compound & symmetry & system & functional & remark & result \\
\hline
silicon carbide & P6₃mc & 4H polytype, in compression along [0001], other stresses relaxed & r2SCAN & not checked against measurements; approximate; only a few wavevectors were tested & true stress at the first instability (an elastic one) 98.3 GPa; engineering compressive strain at the first instability 22.4 % \\
bare W(110) substrate & - & ordered monolayer of the phosphonic acid C11H25O3P (R-PO(OH)2 → RPO3H* + ½ H2, R = undecyl), 3.54 molecules per nm², 1 per cell & rev-vdW-DF2 & this kind of calculation missed its lab check; such changes were mostly too negative & change in work function on coating -2.03 eV \\
isolated As⁰–Bi⁰ atom pair & - & lowest electronic state found, classical scattering by the repulsive part of the potential, by centre-of-mass energy & scalar-relativistic r²SCAN & not checked against measurements & momentum-transfer cross section (at 100 eV) 5.14 Å²; momentum-transfer cross section (at 300 eV) 3.32 Å²; momentum-transfer cross section (at 1000 eV) 1.90 Å²; momentum-transfer cross section (at 3000 eV) 1.04 Å² \\
2V_Se (adjacent, on opposite sides of the layer) in free-standing monolayer 1T-PtSe₂ & - & - & HSE06 & such values missed their lab check & transition level above valence band (+1/0) 0.46 eV; transition level below conduction band (+1/0) 1.52 eV; transition level relative to the vacuum level (+1/0) -5.68 eV; transition level above valence band (0/-1) 1.35 eV; transition level below conduction band (0/-1) 0.63 eV; transition level relative to the vacuum level (0/-1) -4.78 eV \\
aqueous-phase oxidation of the silicon–germanium bond in SiH₂(GeH₃)-GeH₃ (a model cluster for SiGe) using H₂O₂ as the oxidant along with NH₃ & - & 3 further explicit waters, etchant at 1 mol/L, its parts already together, an alternative to the lowest path found, one-step oxidation & LC-ωPBE-D3(BJ)/SMD//B3LYP-D4 & this method missed its lab check; ωB97M-V's barriers for Ge and SiGe are far above those from measured etch rates & Gibbs energy barrier at 25 °C (largest rise from the reactants or any minimum reached first) 121.4 kJ/mol \\
an isolated pair of neutral Zr and Pb atoms & - & lowest electronic state found, head-on collision, by centre-of-mass energy & scalar-relativistic r²SCAN & not checked against measurements & distance of closest approach (at 300 eV) 0.992 Å; distance of closest approach (at 1000 eV) 0.741 Å; distance of closest approach (at 3000 eV) 0.538 Å \\
tetragonal ZrO₂:Te (P42/nmc, Te at 3.12% of cations) & - & stress-free, one quasi-random Zr31TeO64 cell & LDA & not checked against measurements & mean optical permittivity 5.74 \\
amorphous Si3N4 with 4.3 F and 4.3 NH per nm² & - & etch step (*N)SiF3 + H2O(g) → *NH + SiF3(OH)(g) (H2O breaking the last Si-N back bond; once the site has reacted with 2 HF), at the Si that starts bonded to F at 1.57, F at 1.57, F at 1.58 and N at 1.68 Å, whose 1.68 Å bond breaks, 1.16 nm² cell & RPBE//r²SCAN+rVV10 & not checked against measurements; one patch of a glass that a learned potential made; one site of one small amorphous model; the reference surface relaxed to a lower form; the surface is metastable, as it has a lower form & adsorption energy before reaction (negative if bound) -0.22 eV; reaction energy (from the separated reactants to the separated products, at the best site found) -0.39 eV \\
zirconium nitride & Fm3̄m & Cu at the Zr position (Cu_Zr) & r2SCAN & - & Bader charge of Cu 0.61 e; magnetic moment of Cu 0.0 μB; relaxation volume -1.4 Å³; shortest Cu-N distance 2.10 Å \\
Ir(CO) adsorbed on Ir(211) & - & - & rev-vdW-DF2 & - & shortest bond from adsorbate Ir to surface Ir 2.60 Å; Ir-C bond length within the adsorbate 1.86 Å; C-O bond length within the adsorbate 1.16 Å \\
surface step Rh(CH₂CHCH)(ads) → Rh(ads) + CH₂CHCH(ads) on RhAl(110) with mixed Al/Rh termination & - & - & RPBE//rev-vdW-DF2 & this method puts whole depositions too far uphill & reaction energy (each species adsorbed separately) 0.62 eV \\
GaN(0001) surface with hydrogen adatoms & - & reaction InCH3(g) + H* → InH(CH3)* (insertion in a surface bond) at a surface Ga atom, H on three top atoms in four, 1.05 nm² cell & rev-vdW-DF2//r²SCAN+rVV10 & not checked against measurements & adsorption energy before reaction (negative if bound) -1.98 eV \\
titanium disilicide & Fddd & suspended (111)-oriented film, 0.87 nm in thickness,, with a the shortest axis and c the longest, 14 atomic layers, both faces Si-terminated and cut 0.28 Å above the next Si layer & PBEsol on rescaled r²SCAN geometries & this method missed its lab check on elements' work functions; partly reconstructed from the ideal cut & work function 4.98 eV \\
silicon-I & - & substitutional N dopant (N_Si), charge -1, N relaxed off the site, no free-carrier scattering, 1e20 defects/cm³ & HSE06 (partly with r²SCAN force constants) + T-matrix and Boltzmann transport & the same calculation in r2SCAN missed its lab check on dopants that give free carriers; from a small supercell, whose images affect the defect strongly & mean phonon-defect scattering rate from the mass change alone (1 THz) 0.0064 ns⁻¹; mean phonon-defect scattering rate from the mass change alone (1.5 THz) 0.033 ns⁻¹; mean phonon-defect scattering rate from the mass change alone (2 THz) 0.11 ns⁻¹; mean phonon-defect scattering rate from the mass change alone (3 THz) 0.75 ns⁻¹; mean phonon-defect scattering rate from the mass change alone (4 THz) 4.6 ns⁻¹; mean phonon-defect scattering rate from the mass change alone (6 THz) 17 ns⁻¹ \\
a-InGaZnO₄ slab with 6.9 surface OH per nm² & - & reaction Hf(NMe2)4 → Hf(NMe2)3* + NMe2* (Hf(NMe2)4 = tetrakis(dimethylamido)hafnium), 1.16 nm² cell, gas at 10 Pa & transition-state theory on rev-vdW-DF2//r²SCAN+rVV10 & this method missed its lab check on sticking probabilities; a lower, reacted state exists; crowded by its periodic images; one patch of a glass that a learned potential made; the product can fall back, so it assumes a further step that takes 1 s; the saddle may be that of another motion; the slab has a lower form; with estimated vibrations & log10 of the net rate per site in s⁻¹, ignoring competing reactions (150 °C) -10.0; log10 of the net rate per site in s⁻¹, ignoring competing reactions (250 °C) -8.2; log10 of the net rate per site in s⁻¹, ignoring competing reactions (350 °C) -7.5; log10 of the net rate per site in s⁻¹, ignoring competing reactions (450 °C) -9.1 \\
EtOH adsorbed on fluorinated α-Al2O3(0001), with 15.3 bridging F per nm² & - & coverage 0.73 per nm², intact & r²SCAN+rVV10 & not checked against measurements & adsorption energy (negative if bound) -0.29 eV \\
(101̄1)-oriented, nitrogen-terminated epsilon-phase TaN with an atomic chlorine overlayer & - & 1.12 nm² cell & RPBE//rev-vdW-DF2 & not checked against measurements; the surface itself rearranges; at best metastable in rev-vdW-DF2; a forced packing, past saturation & mean formation energy per adsorbate (14.3 per nm², against Cl2(g)) -0.77 eV \\
gas-phase reaction BMe2(O2CH) → BMe2 + O2CH & - & - & PBE0-D3(BJ) & not checked against measurements & bond dissociation enthalpy at 298 K 527.3 kJ/mol; reaction entropy at 298 K and 1 bar 208 J/(mol K) \\
F-terminated α-quartz SiO₂(0001) (9.7 F/nm²) & - & etch step (*O)SiF3 + CF2(g) → SiF3-CF2-*O (CF2 inserting into the Si-O back bond; once the site has reacted with 1 HF), 1.44 nm² cell & r²SCAN+rVV10 & - & zero-point correction to the activation barrier (from the adsorbed state) 0.05 eV; zero-point correction to the transition-state energy (relative to the separated reactants) 0.07 eV; zero-point correction to the adsorption energy before reaction 0.03 eV; zero-point correction to the reaction energy (from the separated reactants to the product) 0.11 eV \\
*CH₃NC(CH₂)NCH₃ + *O → *CH₃NC(CH₂)NCH₂ + *OH on Ru(101̄1) & - & - & harmonic transition-state theory on optB88-vdW//rev-vdW-DF2 & the same calculation in rev-vdW-DF2 missed its lab check on barriers & log10 of the forward rate constant in s⁻¹ (200 °C, per site at unit coverages) -0.3; log10 of the forward rate constant in s⁻¹ (300 °C, per site at unit coverages) 2.0; log10 of the forward rate constant in s⁻¹ (400 °C, per site at unit coverages) 3.6; log10 of the backward rate constant in s⁻¹ (300 °C, per site at unit coverages) 5.1 \\
bare NiSi(010), in the setting Pnma, whose b is the shortest axis & - & C atom (bonded to 2 O and C, and to Si of the surface) of intact adsorbed acetic acid, coverage 0.89 per nm² & r²SCAN ΔSCF on r²SCAN+rVV10 geometries & not checked against measurements; the thin slab distorts; the surface is metastable, as it has a lower form; at best metastable, as a reacted form is lower & core-level C 1s binding-energy shift (relative to C bonded to 2 O and C in gaseous AcOH, after adding the adsorbate-free surface's work function) -3.69 eV; initial-state part of the C 1s shift (relative to C bonded to 2 O and C in gaseous AcOH, after adding the adsorbate-free surface's work function) 0.01 eV; final-state (screening) part of the C 1s shift (relative to C bonded to 2 O and C in gaseous AcOH, after adding the adsorbate-free surface's work function) -3.70 eV \\
gaseous ZrCpCl⁺ & - & doublet, cation of: chloro(cyclopentadienyl)zirconium & ωB97X-D3(BJ) & - & shortest Zr-C distance (center to ligand) 2.365 Å; longest Zr-C distance (center to ligand) 2.473 Å; Zr-Cl distance 2.330 Å; Cl-Zr-Cp angle 172 degrees \\
intermediate in the aqueous cleavage of the Si-N bond of Si(OH)3-NHSiF3 (a cluster model of silicon nitride) by F⁻ & - & 3 further explicit waters, etchant at 1 mol/L, associative path; at this point: adduct & ωB97M-V/SMD//B3LYP-D4 & - & Si-N Wiberg bond order (bond to the leaving group) 0.67; intrinsic atomic orbital charge on the central Si 1.88 e; intrinsic atomic orbital charge on the leaving N -1.21 e; Si-F Wiberg bond order (new bond) 0.41 \\
Si0.5Ge0.5(100)-(2×1), with one H on each dimer atom & - & etch step (*Ge)2(*GeH)SiF + HF(g) → (*Ge)2SiF2 + *GeH2 (HF breaking the Si-Ge dimer bond), at a site where one Si atom starts bonded to F at 1.61, Ge at 2.38, Ge at 2.39, Ge at 2.45 Å, 1.22 nm² cell & HSE06-D3(BJ)//r²SCAN+rVV10 & not checked against measurements; one random arrangement of the alloy & adsorption energy before reaction (negative if bound) -0.26 eV; reaction energy (from the separated reactants to the product) -1.28 eV \\